{"compound": "Li2GeO3", "space_group": "Cmc21", "method": "r2SCAN", "formation energy [eV/atom]": -2.13}
{"compound": "PtTl6Se2", "space_group": "R-3, No. 148", "method": "r2SCAN+rVV10", "formation energy [eV/atom]": -0.27}
{"compound": "Ba3Ge2N2", "space_group": "P21/m, No. 11", "method": "r2SCAN+rVV10", "formation energy [eV/atom]": -0.81}
{"compound": "Sc3InO2", "space_group": "Pmmn", "method": "r2SCAN", "formation energy [eV/atom]": -2.30}
{"compound": "SrScZn3", "space_group": "R-3m", "method": "r2SCAN+rVV10", "formation energy [eV/atom]": -0.34}
{"compound": "Fe8TiO14", "space_group": "R3, No. 146", "method": "r2SCAN+U", "formation energy [eV/atom]": -1.89}
{"compound": "Pb2Re2O7 pyrochlore", "method": "r2SCAN", "formation energy [eV/atom]": -1.49}
{"compound": "LiEr3Ir2", "space_group": "P-3m1", "method": "r2SCAN", "formation energy [eV/atom]": -0.82}
{"compound": "ordered BeTe0.2S0.8", "space_group": "P21, No. 4", "method": "HSE06", "formation energy [eV/atom]": -1.00}
{"compound": "monostrontium ruthenate", "space_group": "P321, No. 150", "method": "r2SCAN", "formation energy [eV/atom]": -2.00}
{"compound": "Tb7FeI12", "space_group": "R-3, No. 148", "method": "r2SCAN+rVV10", "formation energy [eV/atom]": -1.38}
{"compound": "W3Si8N14", "space_group": "P-6m2, No. 187", "method": "r2SCAN", "formation energy [eV/atom]": -1.06}
{"compound": "PbCdS2", "space_group": "R-3m", "method": "r2SCAN+rVV10", "formation energy [eV/atom]": -0.69}
{"compound": "CaLaSi2Te6", "space_group": "R3, No. 146", "method": "r2SCAN+rVV10", "formation energy [eV/atom]": -0.78}
{"compound": "CoNi3Pt2", "space_group": "P-1, No. 2", "method": "r2SCAN", "formation energy [eV/atom]": -0.06}
{"compound": "Mg6Se5S", "space_group": "C2/m, No. 12", "method": "HSE06", "formation energy [eV/atom]": -1.43}
{"compound": "Sc2Fe3Ir", "space_group": "R-3m", "method": "r2SCAN", "formation energy [eV/atom]": -0.48}
{"compound": "Ti4GaC3Sb", "space_group": "R3m, No. 160", "method": "r2SCAN", "formation energy [eV/atom]": -0.79}
{"compound": "Sr2ZrSnSi2O10", "space_group": "P-1, No. 2", "method": "HSE06", "formation energy [eV/atom]": -2.93}
{"compound": "ordered Ge0.5Si0.5", "space_group": "P-3m1, No. 164", "method": "r2SCAN", "formation energy [eV/atom]": 0.03}
{"compound": "K4P2O6·4H2O", "space_group": "Cc, No. 9", "method": "r2SCAN", "formation energy [eV/atom]": -1.70}
{"compound": "MgCdIn2I6", "space_group": "P21/m", "method": "r2SCAN+rVV10", "formation energy [eV/atom]": -0.77}
{"compound": "Ca17AgMo5TcO36", "space_group": "P1, No. 1", "method": "r2SCAN", "formation energy [eV/atom]": -2.79}
{"compound": "Sc2B3C", "space_group": "Pmma", "method": "r2SCAN", "formation energy [eV/atom]": -0.82}